Q: What does hybrid DFT (HSE06) give for BaMgAg2Si (I-4m2)?
A: The compression modulus is 48 GPa.